Simulation summary

With r2SCAN, we obtain for CaMgSc4S8 (R3m) a formation energy from the elements of -2.1 eV per atom. Calculations on Tl3PbZn2F9 (P-3m1) with r2SCAN yield a formation energy from the elements of -2.3 eV per atom. With r2SCAN, we obtain for Ba₃Ag₄Au₂ (C2/m, No. 12) a formation energy from the elements of -0.5 eV per atom. With r2SCAN, we obtain for EuNiAl₄Si₂ (P4/mmm, No. 123) a formation energy from the elements of -0.5 eV per atom. Calculations on Ta2Fe21B6 (Fm-3m) with r2SCAN yield a formation energy from the elements of -0.2 eV per atom. With r2SCAN, we obtain for BaCa₂Au₂ (I4/mmm, No. 139) a formation energy from the elements of -0.6 eV per atom. Calculations on Cs₂ScInI₆ (Fm3̄m, No. 225) with r²SCAN+rVV10 yield a formation energy from the elements of -1.4 eV per atom. Calculations on Sc9Al3N2 (P-3m1) with r2SCAN yield a formation energy from the elements of -0.9 eV per atom. Calculations on LaNiIn₃ (I4mm, No. 107) with r2SCAN yield a formation energy from the elements of -0.5 eV per atom. Calculations on PoO(OH)₂ (P2₁2₁2₁, No. 19) with r²SCAN+rVV10 yield a formation energy from the elements of -1.1 eV per atom. With r2SCAN, we obtain for LaPd₂As₂ (P4/nmm, No. 129) a formation energy from the elements of -1.0 eV per atom. With r2SCAN, we obtain for Y₂PdCu₂ (C2/m, No. 12) a formation energy from the elements of -0.5 eV per atom. Calculations on C₆H₄N₂S₂ (P2₁/c, No. 14) with r²SCAN+rVV10 yield a formation energy from the elements of 0.1 eV per atom. Calculations on Cu₂NiPS₄ (I4̄, No. 82) with r2SCAN yield a formation energy from the elements of -0.3 eV per atom. With r²SCAN+rVV10, we obtain for K₂USn₂S₆ (C2/m, No. 12) a formation energy from the elements of -1.1 eV per atom. With r2SCAN, we obtain for MgRh₂Sb (I4/mmm, No. 139) a formation energy from the elements of -0.6 eV per atom. Calculations on Sc₈SiTe₄Se₃ (R3̄m, No. 166) with r2SCAN yield a formation energy from the elements of -1.5 eV per atom. Calculations on Ti₃InC₂ MAX phase with r2SCAN yield a formation energy from the elements of -0.9 eV per atom. With r²SCAN+rVV10, we obtain for Y₆SbSe₅ (C2/m, No. 12) a formation energy from the elements of -1.9 eV per atom. With r2SCAN, we obtain for Ca₄Au (Pm3̄m, No. 221) a formation energy from the elements of -0.3 eV per atom. With r2SCAN, we obtain for PdVO₄ (I4₁md, No. 109) a formation energy from the elements of -1.6 eV per atom. Calculations on CsAgHgCl4 (P21/m) with r²SCAN+rVV10 yield a formation energy from the elements of -1.2 eV per atom. Calculations on SrCa₂PdPt₈ (R3̄m, No. 166) with r2SCAN yield a formation energy from the elements of -0.8 eV per atom. With r2SCAN, we obtain for Ca₂AgZn₂ (C2/c, No. 15) a formation energy from the elements of -0.3 eV per atom. Calculations on Hf₂AuAl₂ (C2/m, No. 12) with r2SCAN yield a formation energy from the elements of -0.5 eV per atom. Calculations on Er3Fe4Ge4 (Immm) with r2SCAN yield a formation energy from the elements of -0.5 eV per atom. With r2SCAN, we obtain for Sr₃Mn₂Sn₇ (Cmmm, No. 65) a formation energy from the elements of -0.4 eV per atom. With r2SCAN, we obtain for La2AgIn7 (P4mm) a formation energy from the elements of -0.4 eV per atom. Calculations on Li₆H₄O (Cmcm, No. 63) with r2SCAN yield a formation energy from the elements of -0.8 eV per atom. Calculations on Y12Cu6In (Im-3) with r2SCAN yield a formation energy from the elements of -0.2 eV per atom. Calculations on Zr₄C₃Sb (P6₃/mmc, No. 194) with r2SCAN yield a formation energy from the elements of -1.0 eV per atom. Calculations on Zr8C3O2 (C2/m) with r2SCAN yield a formation energy from the elements of -1.4 eV per atom.